When a surface Si atom (bonded to 4 Si, and to Cl of the adsorbate; 0.1 Å above the adsorbate-free surface's top heavy atom) beside intact adsorbed HfCl4 on clean Si(111) 2×2, adatom/rest-atom reconstructed (coverage 0.65 per nm²) is calculated with r2SCAN+rVV10 (remark: the real surface's full reconstruction is left out; partly dissociated, with a bond stretched by over 18%; at best metastable, as a reacted form is lower), the lower end of the Si–Si bond-length range is 2.43 Å, the largest bond length d(Si–Si) is 2.56 Å and the substrate–adsorbate bond distance d(Si–Cl) is 2.25 Å.